First-principles data

a free-standing (010) film of 6 cation layers cut from polar orthorhombic (Pca21) Hf0.5Zr0.5O2, polar axis c, Hf and Zr in alternate planes, with 3 H2O taken up on each face per 27 Å² cell
functional: r2SCAN+rVV10
remark: this method missed its lab check
surface energy γ (mean of both faces, relative to the crystal and free H2O at 0 K): -0.55 J/m2

substrate-free ZrO₂ film 2 cation layers thick, cut parallel to the (100) plane of the antipolar Pbca crystal, pristine surface, indexed using lattice parameters 10.1, 5.3 and 5.1 Å
functional: LDA on r2SCAN+rVV10 geometries
remark: not checked against measurements; it may have no barrier to the lower form; only metastable
surface energy γ (mean of both faces): 1.79 J/m2
total energy relative to the bulk m-phase (P21/c): 1518.7 meV per cation
magnitude of the vacuum-level offset between the two faces: 0.00 eV

Pt(100) in Fm3̄m, no. 225, reconstruction not included
functional: RPBE on rescaled PBEsol geometries
remark: not checked against measurements
surface energy γ: 1.61 J/m2
experimental value: Pt (Fm-3m): mean surface energy = 2.28 J/m² (at the melting point)